Computed values

Crystal & Space group & Method & Result \\
\hline
monoclinic Mn₂Au₆In intermetallic & C2/m & r2SCAN meta-GGA & sizes of spin moments (with spin-orbit coupling, Mn) 4.24 μB; net spin moment (with spin-orbit coupling) 8.68 μB per formula unit \\
tetragonal Ba₂NiPt₄Sn₃ intermetallic & P4̄m2 & r2SCAN meta-GGA & sizes of spin moments (with spin-orbit coupling, Ni) 0.99 μB; net spin moment (with spin-orbit coupling) 1.11 μB per formula unit \\
Pu(BF4)3 & P63/m & r2SCAN meta-GGA & sizes of spin moments (with spin-orbit coupling, Pu) 4.37 μB; net spin moment (with spin-orbit coupling) 4.85 μB per formula unit \\
hexagonal Gd₅Pt₃ intermetallic & P6₃/mcm & r2SCAN meta-GGA & sizes of spin moments (with spin-orbit coupling, Gd) 7.17 μB; net spin moment (with spin-orbit coupling) 37.74 μB per formula unit \\